Simulation summary

Task: estimate the r2SCAN shifted to the HSE06 gap with spin–orbit coupling result for Li2PbThBr8 (P-1).
Answer: photon energy at which the direct absorption coefficient reaches 1 μm⁻¹ 4.09 eV, calculated onset energy in excess of the band gap E_g 0.11 eV, photon energy at which the direct absorption coefficient reaches 10 μm⁻¹ 4.12 eV, α_direct at λ = 589 nm 0.00 per μm and theoretical maximum power conversion efficiency of a 0.5 μm thick solar cell from direct absorption 0.0 %